{"compound": "(101)-oriented alpha-cristobalite SiO2 with 4.9 Q3 Si-OH surface sites per nm²", "system": "band of the O-H stretch of hydrogen-bonded OH bonded to Hf and Si (one mode per cell) at the reacting site before the step O-HfCl3* + H2 → O-HfHCl2* + HCl (earlier: HfCl4 binds at O-H and loses Cl as HCl), cell area 1.6 nm²", "method": "HSE06-D3(BJ)", "remark": "such values missed their lab check in r2SCAN+rVV10", "ν̃_harm [cm⁻¹]": 3656}
{"compound": "rhombohedral lanthanum aluminate", "system": "nearest-neighbor V_Al–N_O pair, charge +2, C1 symmetry, local vibrational mode: the highest of 3 found about its light atoms", "method": "PBEsol at r²SCAN's lattice", "remark": "its lab check passed, but had no case like this", "ν_harm [cm⁻¹]": 1229}
{"compound": "indium phosphide (InP)", "system": "nearest-neighbor O_P–N_P pair, charge +1, Cs symmetry, local vibrational mode: the 2nd highest of 6", "method": "HSE06 at r²SCAN's lattice", "remark": "the structure may be metastable in r2SCAN", "harmonic vibrational frequency (64-site supercell, single k-point) [cm⁻¹]": 431}
{"compound": "gallium nitride (GaN)", "system": "nearest-neighbor Zn_Ga–Si_Ga pair, charge 0, C1 symmetry, local vibrational mode: the 3rd highest of 8, mainly a stretch of N-Si", "method": "PBEsol at r²SCAN's lattice", "remark": "may lie within the host's longitudinal optical band", "ν_harm [cm⁻¹]": 747}
{"compound": "bixbyite In2O3", "space_group": "Ia-3", "system": "Si on In's site next to interstitial O, charge -1, C1 symmetry, local vibrational mode: the 2nd highest of 6 found about its light atoms, mainly a stretch of O-Si", "method": "r²SCAN", "remark": "its lab check passed, but had no case like this; further local modes may be missing", "ν_harm [cm⁻¹]": 910, "harmonic LVM frequency ω with ³⁰Si instead of ²⁸Si as the defect Si atom [cm⁻¹]": 898, "¹⁸O-labelled mode wavenumber in the harmonic approximation (label replacing the ¹⁶O of the defect) [cm⁻¹]": 907, "harmonic frequency ω with an O atom 1.64 Å away from the defect's Si labeled as ¹⁸O instead of ¹⁶O [cm⁻¹]": 887}
{"compound": "2H-tungsten diselenide", "space_group": "P63/mmc", "system": "nearest-neighbor H_i–Cl_Se pair, 2H polytype, at the measured lattice, charge -1, Cs symmetry, local vibrational mode: the highest of 3", "method": "r²SCAN", "ν_harm [cm⁻¹]": 1387, "wavenumber ν̃ in the harmonic approximation for ²H on the defect's H site [cm⁻¹]": 984}
{"compound": "gallium phosphide (GaP)", "system": "nearest-neighbor N_P–Mg_Ga pair, charge -1, C3v symmetry, local vibrational mode: the 3rd highest of 3, in a phonon gap", "method": "HSE06 at r²SCAN's lattice", "remark": "its lab check passed, but had no case like this", "harmonic vibrational frequency (64-site supercell, single k-point) [cm⁻¹]": 275}
{"compound": "bare Rh(111)", "system": "band of the bend of SiH bonded to three Rh (2 modes per cell) at the reacting site before the step SiH3* → SiH2* + H* (earlier: SiH4 dissociates at its bond to H), 1.0 nm² cell", "method": "PBEsol", "remark": "such values missed their lab check in r2SCAN+rVV10; two H had left the Si atom beforehand, which the equation doesn't show", "harmonic vibrational frequency (intensity-weighted average) [cm⁻¹]": 494}
{"compound": "HfO2", "space_group": "Pca21", "system": "C on O's site next to Sr on Hf's site, charge -1, at a 3-fold site of O, C1 symmetry, local vibrational mode: the highest of 2, mainly a stretch of O-C", "method": "PBEsol at r²SCAN's lattice", "remark": "its lab check passed, but had no case like this", "ν_harm [cm⁻¹]": 907}
{"compound": "2×1-reconstructed (100) face of germanium with one hydrogen atom chemisorbed on every dimer atom", "system": "band of the antisymmetric Hf-N stretch of N bonded to two C and Hf (mixed with the N-C stretch of CH2 bonded to C and N; one mode per cell) at the reacting site after the step Ge-H* + Hf(NEtMe)4 → Ge-Hf(NEtMe)3* + HNEtMe, cell area 1.3 nm²", "method": "rev-vdW-DF2", "remark": "the product may have lower forms", "ν̃_harm [cm⁻¹]": 503}
{"compound": "β-Si3N4(10-10) with 4.5 NH2 and 4.5 NH per nm²", "system": "gain peak (mostly the twist of NH2 bonded to Hf and Si) in the infrared difference spectrum (after less before, reacting groups only, field normal to the surface, 20 cm-1 line width) of the step N-H* + Hf(NMe2)4 → N-Hf(NMe2)3* + HNMe2, 1.3 nm² cell", "method": "r²SCAN+rVV10", "remark": "such values missed their lab check in r2SCAN+rVV10; the product may have lower forms", "ν̃_harm [cm⁻¹]": 1080}
{"compound": "ordered Hf0.5Zr0.5O2", "space_group": "Pc", "system": "nearest-neighbor C_O–Al_Hf pair, polar orthorhombic phase, Hf and Zr in alternate (001) planes, charge +3, at a 3-fold site of O, C1 symmetry, local vibrational mode: the highest of 3", "method": "RPBE at r²SCAN's lattice", "remark": "its lab check passed, but had no case like this", "ν_harm [cm⁻¹]": 1346}
{"compound": "Co(0001) with no preadsorbed species", "system": "band of the skeletal bend at CH bonded to two C and Co (mixed with the Co-C stretch of CH bonded to two C and Co; the lower in wavenumber of 2 such; one mode per cell) at the reacting site after the step aniline → NHPh* + H* (aniline dissociates at a bond to H), cell area 0.8 nm²", "method": "rev-vdW-DF2", "remark": "such values missed their lab check in r2SCAN+rVV10; the product may have lower forms", "ν̃_harm [cm⁻¹]": 478}
{"compound": "aluminum arsenide (AlAs)", "system": "nearest-neighbor O_As–Be_Al pair, charge 0, C3v symmetry, local vibrational mode: the 6th highest of 7, in a phonon gap", "method": "r²SCAN", "remark": "its lab check passed, but had no case like this", "ν_harm [cm⁻¹]": 270, "¹⁸O-labelled mode wavenumber in the harmonic approximation (label replacing the ¹⁶O of the defect) [cm⁻¹]": 261}
{"compound": "A-type lanthanum oxide", "system": "nearest-neighbor V_O–Si_La pair, charge +2, at a 6-fold site of O, C1 but nearly Cs symmetry, local vibrational mode: the 3rd highest of 4, mostly of atoms other than the defect's Si", "method": "HSE06 at r²SCAN's lattice", "remark": "its lab check passed, but had no case like this", "ν_harm [cm⁻¹]": 807}
{"compound": "bare Ir(111)", "system": "band of the rock of CH3 bonded to N (the 3rd highest in wavenumber of 3 such; one mode per cell) at the reacting site before the step NMe2* + H* → HNMe2 (earlier: HNMe2 dissociates at a bond to H), 1.0 nm² cell", "method": "r²SCAN+rVV10", "remark": "such values missed their lab check in r2SCAN+rVV10", "ν̃_harm [cm⁻¹]": 1073, "ω_harm (D in place of H) [cm⁻¹]": 827}
{"compound": "m-zirconia", "system": "nearest-neighbor Ca_Zr–C_O pair, charge +4, at a 3-fold site of O, C1 symmetry, local vibrational mode: the 2nd highest of 4", "method": "HSE06 at r²SCAN's lattice", "remark": "its lab check passed, but had no case like this", "ν_harm [cm⁻¹]": 1501}
{"compound": "2×1-reconstructed (100) face of silicon with one hydrogen atom chemisorbed on every dimer atom", "system": "band of the N-C stretch of CH2 bonded to C and N (mixed with the C-C stretch of CH3 bonded to C; the lower in wavenumber of 2 such; one mode per cell) at the reacting site after the step Si-H* + Hf(NEtMe)4 → Si-Hf(NEtMe)3* + HNEtMe, cell area 1.2 nm²", "method": "r²SCAN+rVV10", "remark": "the product may have lower forms", "ν̃_harm [cm⁻¹]": 876, "ω_harm (D in place of H) [cm⁻¹]": 735}
{"compound": "Mo(110) with no preadsorbed species", "system": "band of the umbrella of CH3 bonded to three Mo (mixed with the antisymmetric deformation of CH3 bonded to three Mo; one mode per cell) at the reacting site after the step NMe2* → NMe* + CH3* (earlier: NMe2 is adsorbed alone), cell area 1.1 nm²", "method": "r²SCAN+rVV10", "remark": "such values missed their lab check in r2SCAN+rVV10; the product may have lower forms", "ν̃_harm [cm⁻¹]": 1253, "ω_harm (D in place of H) [cm⁻¹]": 927}
{"compound": "TiN(111) (1 ML NH on the next-layer N sites)", "system": "band of the N-H stretch of NH bonded to three Ti (7 modes per cell) at the reacting site before the step N-H* + MoO2Cl2 → N-MoO2Cl* + HCl, cell area 0.9 nm²", "method": "r²SCAN+rVV10", "remark": "such values missed their lab check in r2SCAN+rVV10; an idealized termination", "harmonic vibrational frequency (intensity-weighted average) [cm⁻¹]": 3487, "anharmonic wavenumber estimated from a Morse potential [cm⁻¹]": 3319, "ω_harm (D in place of H) [cm⁻¹]": 2550}
{"compound": "(2×1)-reconstructed Si0.5Ge0.5(001) surface terminated with hydrogen except at the reaction site", "system": "band of the antisymmetric Ge-H stretch of GeH3 bonded to Si (4 modes per cell) at the reacting site after the step Ge2H6(g) → GeH3* + GeH3* (at the two atoms of one dimer (bare Si and bare Si)), cell area 2.5 nm²", "method": "PBEsol", "remark": "the product may have lower forms", "harmonic vibrational frequency (intensity-weighted average) [cm⁻¹]": 2081}
{"compound": "cubic yttrium oxide", "system": "nearest-neighbor Si_Y–Si_Y pair, charge +2, C1 symmetry, local vibrational mode: the 2nd highest of 8", "method": "PBEsol at r²SCAN's lattice", "remark": "its lab check passed, but had no case like this", "ν_harm [cm⁻¹]": 791}
{"compound": "gallium arsenide (GaAs)", "system": "nearest-neighbor O_As–Mg_Ga pair, charge 0, Cs symmetry, local vibrational mode: the 4th highest of 4", "method": "r²SCAN", "remark": "may lie within the host's longitudinal optical band", "ν_harm [cm⁻¹]": 292, "¹⁸O-labelled mode wavenumber in the harmonic approximation (label replacing the ¹⁶O of the defect) [cm⁻¹]": 291}
{"compound": "2H-molybdenum disulfide", "system": "nearest-neighbor O_S–F_S pair, 2H polytype, at the measured lattice, charge +1, C3v symmetry, local vibrational mode: the highest of 3, shared by the defect's F and O", "method": "RPBE", "ν_harm [cm⁻¹]": 538}
{"compound": "cubic scandium oxide", "space_group": "Ia-3", "system": "nearest-neighbor H_i–V_Sc pair, charge 0, C1 symmetry, local vibrational mode: the 3rd highest of 4, mainly a stretch of O-O", "method": "r²SCAN", "remark": "its lab check passed, but had no case like this", "ν_harm [cm⁻¹]": 829, "¹⁸O-labelled mode wavenumber in the harmonic approximation (label replacing the ¹⁶O of the defect) [cm⁻¹]": 806, "harmonic vibrational frequency with one ¹⁶O atom 1.50 Å from the defect's O replaced by ¹⁸O [cm⁻¹]": 806}
{"compound": "bare (001) surface of monoclinic WO3", "system": "band of the antisymmetric Mo-O stretch of O bonded to Mo and W (mixed with the W-O stretch of O bonded to Mo and W; one mode per cell) at the reacting site after the step MoO2Cl2 → MoO2Cl* + Cl*, cell area 1.1 nm²", "method": "PBEsol", "remark": "such values missed their lab check in r2SCAN+rVV10; the product may have lower forms; less sure, as it couples to atoms that were held", "ν̃_harm [cm⁻¹]": 780}
{"compound": "Ru(0001) with no preadsorbed species", "system": "band of the skeletal bend at Mo bonded to five F and three Ru (mixed with the skeletal bend at Ru bonded to F and 9 Ru; one mode per cell) at the reacting site after the step MoF6 → MoF5* + F*, cell area 1.0 nm²", "method": "rev-vdW-DF2", "remark": "such values missed their lab check in r2SCAN+rVV10; the product may have lower forms", "ν̃_harm [cm⁻¹]": 305}
{"compound": "hydroxylated α-Al2O3(0001), with 15.3 bridging OH per nm²", "system": "band of the antisymmetric deformation of CH3 bonded to O (mixed with the umbrella of CH3 bonded to O; 4 modes per cell) at the reacting site after the step O-H* + SiPh(OMe)3 → O-SiPh(OMe)2* + MeOH, 1.4 nm² cell", "method": "PBEsol", "remark": "such values missed their lab check in r2SCAN+rVV10; the product may have lower forms", "harmonic vibrational frequency (intensity-weighted average) [cm⁻¹]": 1426}
{"compound": "4H-silicon carbide", "system": "nearest-neighbor Mg_Si–F_C pair, 4H polytype, charge +1, Cs symmetry, local vibrational mode: the only one, mostly of atoms other than the defect's Mg and F", "method": "r²SCAN", "remark": "may depend on the cell's size and k-points; may lie within the host's longitudinal optical band", "ν_harm [cm⁻¹]": 973}
{"compound": "Cu(111) with no preadsorbed species", "system": "gain peak (mostly the C-C stretch of CH bonded to two C and Ru) in the infrared difference spectrum (after less before, reacting groups only, field normal to the surface, 20 cm-1 line width) of the step RuCp2 → Ru(C5H5)* + C5H5*, cell area 0.9 nm²", "method": "r²SCAN+rVV10", "remark": "such values missed their lab check in r2SCAN+rVV10; the product may have lower forms", "ν̃_harm [cm⁻¹]": 1118}
{"compound": "W(110) with no preadsorbed species", "system": "band of the antisymmetric C-H stretch of CH3 bonded to C (2 modes per cell) at the reacting site after the step EtSH → SEt* + H* (EtSH dissociates at a bond to H), cell area 1.1 nm²", "method": "r²SCAN+rVV10", "remark": "such values missed their lab check in r2SCAN+rVV10; the product may have lower forms", "harmonic vibrational frequency (intensity-weighted average) [cm⁻¹]": 3093, "anharmonic wavenumber estimated from a Morse potential [cm⁻¹]": 2965, "ω_harm (D in place of H) [cm⁻¹]": 2291}
{"compound": "CuAu-type In0.5Ga0.5As", "system": "nearest-neighbor Te_As–Be_Ga pair, In and Ga in alternate (001) planes (the real alloy is mostly random), charge 0, Cs symmetry, local vibrational mode: the 2nd highest of 3", "method": "RPBE at r²SCAN's lattice", "harmonic vibrational frequency (64-site supercell, single k-point) [cm⁻¹]": 473}